DFT results

We ran r²SCAN+rVV10 on P213 ZrOS(100) covered by Fm-3m NaCl(100) and found that its work of separation is 0.887 J m-2, its shortest nearest-neighbor distance across the interface is 2.41 angstrom and its potential step due to the interface dipole is -0.594 eV.